DFT results

Compound, Symmetry, System, Method, Remark, Result
Ni2Pt2Ag5, Immm, -, r2SCAN, -, atomic volume 15.5 Å^3/atom
Mn2Co4Au2N, I4/mmm, -, LDA, doubtful: it includes the strain energy of another functional's geometry, heat of formation -0.03 eV atom⁻¹
Mg7ZnO8, Cm, "neutral missing Mg atom (site 6 of 7), pure-element reservoirs, 32-atom supercell", SevenNet-l3i5 (machine-learned potential), -, formation enthalpy 8.02 eV
Fe2Co5Pd5, C2/m, -, r2SCAN, -, magnetic moment 1.45 μB per atom
YScCr2O8, I-4m2, -, PET-OMat-S (machine-learned potential), -, lowest zone-center optical phonon frequency (negative if imaginary) 108.0 cm-1
CsHPtF6, C2, "neutral missing F atom (site 3 of 3), 36 atoms/cell", GAM, -, net μ_spin per cell 1 Bohr magnetons; highest spin moment of any atom 0.675 Bohr magnetons
WVS2Se2, P3m1, -, r2SCAN+D3(BJ), -, DOS within ~0.4 eV of E_F 0.204 states/eV per atom; spin polarization ratio near the Fermi energy -33.69 %; highest spin moment of any atom 0.991 Bohr magnetons
Ca6MoWO12, R-3, -, LDA, -, calculated bandgap 2.81 eV
VPd3, -, "(111) thin film, t ≈ 11 Å, outermost Pd atoms replaced with Zn", PBEsol+DMFT, -, largest lasting magnetic moment of any d shell in the paramagnetic regime 3.451 Bohr magnetons; largest instantaneous d-shell magnetic moment 3.626 Bohr magnetons
Zr3Ir2AuAl3, P-62m, "(10-10) surface, 6.3 Å thick", PET-MAD-S 1.6 (machine-learned potential), -, surface formation energy 2.24 J m⁻²
Al2BNAsP, Cm, -, PBEsol, -, excess enthalpy over a mechanical mixture of Cm Al2BNP2 and Cm Al2BNAs2 -4.062 meV/atom
SrPtAs2, Cmcm, -, r2SCAN, -, length of lattice vector a 4.494 Å; lattice constant b 16.75 Å; lattice constant c 4.700 Å; ρ 8.122 g cm⁻³; average nearest-neighbor distance 2.702 Å; As–neighbour distance averaged over the 3 closest atoms 2.564 Å